Calculated properties

## cubic Mn3ZnC (Pm-3m, no. 221)
r²SCAN results
theoretical density: 6.43 g/cc
E_compound − E_competing phases: -26 meV/atom
cohesive energy: 3.87 eV per atom
DOS at E_F: 0.38 per eV per atom

## vacancy-ordered double perovskite Rb2PdBr6
HSE06 results
calculated band-gap energy: 1.29 eV

## orthorhombic Cs3Au3Sb2 (Cmce, no. 64)
r²SCAN results
ΔH_f: -0.58 eV per atom

## monoclinic Rb2CuAuBr6 (C2/m, no. 12)
HSEsol results
volume: 31.2 Å3/atom

## monoclinic Li2SiO3 (C2/m, no. 12)
r2SCAN0 results
calculated band-gap energy: 10.61 eV

## monoclinic MgAu(CN)3 (P2_1/m, no. 11)
r²SCAN results
ΔH_f: 0.01 eV per atom

## Co3PdN (Pm-3m), double counting: fixed, kelvin: 600
PBEsol+DMFT at 600 K with a fixed double counting results
proportion of states on the magnetic ions at the poorer edge of the DMFT band gap, defined as 0 if the gap is absent or set by a broad band: 0.0 %
mean long-time local moment on cobalt in dynamical mean-field theory: 1.0 μ_B

## rhombohedral Hf3AuN (R-3c, no. 167)
PBE results
calculated band-gap energy: 0.00 eV

## MnO(OH)2 (P1)
r2SCAN+rVV10 results
largest atom-resolved magnetic moment: 2.37 μ_B
saturation magnetisation μ_0M_s: 0.00 T
ferromagnetic stabilization energy relative to the lowest competing magnetic order: -20 meV per magnetic atom

## orthorhombic Cs2Mn2CrSe4 (Ibam, no. 72)
r²SCAN results
net spin moment: 0.00 μ_B/atom

## orthorhombic Ca2CdSb2 (Cmc2_1, no. 36)
r2SCAN+rVV10 results
theoretical density: 4.94 g/cc
E_compound − E_competing phases: -52 meV/atom
cohesive energy: 3.23 eV per atom

## rhombohedral NaCu3Te2 (R-3m, no. 166)
DD-r2SCANH with spin-orbit coupling results
calculated band-gap energy: 0.91 eV

## rhombohedral Ca2HgO3 (R-3m, no. 166)
r²SCAN results
theoretical density: 5.74 g/cc
E_compound − E_competing phases: 11 meV/atom
cohesive energy: 4.53 eV per atom

## tetragonal SrSnP (P4/nmm, no. 129)
r²SCAN results
ΔH_f: -0.87 eV per atom

## tetragonal Mn2SiO4 (I-42d, no. 122)
r2SCAN+U results
energy gain of the most stable altermagnetic configuration over the lowest non-altermagnetic one: 17.2 meV per magnetic atom
average altermagnetic spin splitting: 0.026 eV
maximum altermagnetic spin splitting: 0.29 eV

## Li9Cu2O2F7 (I4/mmm)
r2SCAN+rVV10 results
ΔH_f: -2.46 eV per atom